Computed values

trigonal ZnHgSSe [P3m1], (11-20) surface, slab thickness = 6.1 Å; DFT (PBEsol); ionisation energy: 5.9 eV